Calculated properties

r²SCAN gives polar Pca2₁ Hf0.5Zr0.5O2 containing Er on 6.25% of cation sites together with compensating O-site vacancies on 1.56% of O sites ((111) film at +2% biaxial strain, one quasi-random Hf15Zr15Er2O63 cell) (remark: not checked against measurements; 4f levels left out) a theoretical bandgap (counting any defect levels) of 3.90 eV. r²SCAN ΔSCF on HSE06+D3(BJ) geometries gives an O atom (bonded to 1 H at 0.96 Å and 1 Si at 1.61 Å with an angle of 118°; 1.1 Å into the amorphous SiO2 from the interface) in a stack of a-SiO2-coated MoS2 monolayer (remark: atoms' shifts narrowly missed their lab check; one small model of the interface) a core-level shift (CLS) of O 1s from its mean binding energy at interior sites of the amorphous SiO2 of -0.61 eV.